{"formula": "GeSe2 with an amorphous structure", "case": "one H2O molecule", "xc": "transition-state theory on r2SCAN+rVV10", "remark": "not checked against measurements; a learned potential made the glass; uncertain by an order of magnitude or more; a real film may be far more permeable; in some cells a lower path may be missing, or the top is approximate, as no saddle converged, or one of the path's saddles is unconfirmed, so the barrier may be too low", "decadic logarithm of the gas permeability coefficient in mol/(m s Pa), low-concentration limit, 200 °C, median of 5 model cells": -15.8, "decadic logarithm of the gas permeability coefficient in mol/(m s Pa), low-concentration limit, 400 °C, median of 5 model cells": -15.5}
{"formula": "CaMgSi2O6 with an amorphous structure", "case": "one H2O molecule, at one cell's bottleneck, in a ring of 4 Ca, 1 Si and 5 O atoms, centred 1.83 Å from the nearest atom of the undisturbed glass, closest contact H to O 1.47 Å", "xc": "transition-state theory on r2SCAN+rVV10", "remark": "not checked against measurements; a learned potential made the glass; bonds of the glass change; may hold only below about 10^-7 Pa; for the intact gas, which may also react with the glass; uncertain by an order of magnitude or more; a real film may be far more permeable", "base-10 logarithm of the gas permeability of that cell in mol/(m·s·Pa) at 25 °C in the dilute limit": -22.1}
{"formula": "WO3 with an amorphous structure", "case": "one Ar atom", "xc": "transition-state theory on PBE0-D3(BJ) on r2SCAN+rVV10 geometries", "remark": "not checked against measurements; a learned potential made the glass; its cells are open ones, with large voids; may hold only below about 10^5 Pa; uncertain by an order of magnitude or more; a real film may be far more permeable; in some cells one of the path's saddles is unconfirmed, so the barrier may be too low, or a lower path may be missing, or the top is approximate, as no saddle converged", "decadic logarithm of the gas permeability coefficient in mol/(m s Pa), low-concentration limit, 25 °C, median of 3 model cells": -12.0}
{"formula": "LaAlO3 with an amorphous structure", "case": "one H2O molecule", "xc": "transition-state theory on r2SCAN on r2SCAN+rVV10 geometries", "remark": "not checked against measurements; a learned potential made the glass; for the intact gas, which may also react with the glass; may be too low, as a cell with no path isn't counted; uncertain by an order of magnitude or more; a real film may be far more permeable; in some cells the gas reacts beyond the saddle, or one of the path's saddles is unconfirmed, so the barrier may be too low, or a lower path may be missing", "log10 of the permeability in mol/(m s Pa) at 200 °C, dilute gas, median from one cell": -36.0, "log10 of the permeability in mol/(m s Pa) at 400 °C, dilute gas, median from one cell": -30.2}
{"formula": "MgSiO3 with an amorphous structure", "case": "one Ar atom, at one cell's bottleneck, in a ring of 2 Mg, 4 Si and 6 O atoms, centred 1.75 Å from the nearest atom of the undisturbed glass, closest contact Ar to O 2.41 Å", "xc": "transition-state theory on r2SCAN+rVV10", "remark": "not checked against measurements; a learned potential made the glass; uncertain by an order of magnitude or more; a real film may be far more permeable", "base-10 logarithm of the gas permeability of that cell in mol/(m·s·Pa) at 25 °C in the dilute limit": -72.2, "base-10 logarithm of the gas permeability of that cell in mol/(m·s·Pa) at 200 °C in the dilute limit": -50.8, "base-10 logarithm of the gas permeability of that cell in mol/(m·s·Pa) at 400 °C in the dilute limit": -39.9, "base-10 logarithm of the gas permeability of that cell in mol/(m·s·Pa) at 900 °C in the dilute limit": -29.0}
{"formula": "glassy SiO_x at x = 1.75 (Si40O70 structural model)", "case": "one triplet O2 molecule", "xc": "transition-state theory on rev-vdW-DF2 on r2SCAN+rVV10 geometries", "remark": "not checked against measurements; the glass is a bond-switching model; the search can miss sites where the gas takes an electron or reacts; may hold only below about 10^5 Pa; uncertain by an order of magnitude or more; a real film may be far more permeable", "decadic logarithm of the gas permeability coefficient in mol/(m s Pa), low-concentration limit, 25 °C, median of 5 model cells": -30.1}
{"formula": "amorphous InGaZnO4", "case": "one Kr atom, at one cell's bottleneck, centred 1.62 Å from the nearest atom of the undisturbed glass, closest contact Kr to Zn 2.59 Å", "xc": "transition-state theory on r2SCAN+rVV10", "remark": "not checked against measurements; a learned potential made the glass; bonds of the glass change; a lower path may be missing; uncertain by an order of magnitude or more; a real film may be far more permeable", "base-10 logarithm of the gas permeability of that cell in mol/(m·s·Pa) at 25 °C in the dilute limit": -89.5, "base-10 logarithm of the gas permeability of that cell in mol/(m·s·Pa) at 200 °C in the dilute limit": -61.8, "base-10 logarithm of the gas permeability of that cell in mol/(m·s·Pa) at 400 °C in the dilute limit": -47.7}
{"formula": "normal-density SiO2 continuous random network generated by bond switching", "case": "one Cl2 molecule", "xc": "transition-state theory on PBE0-D3(BJ) on r2SCAN+rVV10 geometries", "remark": "not checked against measurements; the glass is a bond-switching model; uncertain by an order of magnitude or more; a real film may be far more permeable", "decadic logarithm of the gas permeability coefficient in mol/(m s Pa), low-concentration limit, 200 °C, median of 5 model cells": -33.5, "decadic logarithm of the gas permeability coefficient in mol/(m s Pa), low-concentration limit, 400 °C, median of 5 model cells": -28.3, "decadic logarithm of the gas permeability coefficient in mol/(m s Pa), low-concentration limit, 900 °C, median of 5 model cells": -22.8}
{"formula": "GeO2 with an amorphous structure", "case": "one NH3 molecule", "xc": "transition-state theory on r2SCAN+rVV10", "remark": "not checked against measurements; a learned potential made the glass; uncertain by an order of magnitude or more; a real film may be far more permeable; in some cells a lower path may be missing, or one of the path's saddles is unconfirmed, so the barrier may be too low", "decadic logarithm of the gas permeability coefficient in mol/(m s Pa), low-concentration limit, 200 °C, median of 5 model cells": -17.7, "decadic logarithm of the gas permeability coefficient in mol/(m s Pa), low-concentration limit, 400 °C, median of 5 model cells": -17.0}
{"formula": "amorphous As2Se3", "case": "one HF molecule", "xc": "transition-state theory on rev-vdW-DF2 on r2SCAN+rVV10 geometries", "remark": "not checked against measurements; a learned potential made the glass; may hold only below about 10^3 Pa; uncertain by an order of magnitude or more; a real film may be far more permeable; in some cells a lower path may be missing, or the gas only turns or shifts at the saddle", "decadic logarithm of the gas permeability coefficient in mol/(m s Pa), low-concentration limit, 25 °C, median of 5 model cells": -19.0}
{"formula": "Si-rich a-SiN:H with 13 at.% H (Si52N56H16 model)", "case": "one Ar atom, at one cell's bottleneck, in a ring of 6 Si and 5 N atoms, centred 0.92 Å from the nearest atom of the undisturbed glass, closest contact Ar to N 2.52 Å", "xc": "transition-state theory on r2SCAN+rVV10", "remark": "not checked against measurements; the glass is a bond-switching model; bonds of the glass change; uncertain by an order of magnitude or more; a real film may be far more permeable", "base-10 logarithm of the gas permeability of that cell in mol/(m·s·Pa) at 25 °C in the dilute limit": -112.5, "base-10 logarithm of the gas permeability of that cell in mol/(m·s·Pa) at 200 °C in the dilute limit": -76.2, "base-10 logarithm of the gas permeability of that cell in mol/(m·s·Pa) at 400 °C in the dilute limit": -57.9}
{"formula": "borosilicate glass with four B to 15 Si (modelled as Si30B8O72)", "case": "one N2 molecule, at one cell's bottleneck, in a ring of 7 Si, 3 B and 10 O atoms, centred 2.42 Å from the nearest atom of the undisturbed glass, closest contact N to B 2.66 Å", "xc": "transition-state theory on r2SCAN+rVV10", "remark": "not checked against measurements; the glass is a bond-switching model; may hold only below about 10^5 Pa; uncertain by an order of magnitude or more; a real film may be far more permeable", "base-10 logarithm of the gas permeability of that cell in mol/(m·s·Pa) at 25 °C in the dilute limit": -20.6}